At the HISS+SOC level, Sc3Pt2Al (space group Immm) shows a theoretical energy gap of 0.00 eV.

According to r²SCAN, the (10-10) surface of AuZn5 (space group P-62m, hexagonal) (film thickness 8.2 Å) has an E_vac − EF of 4.01 eV.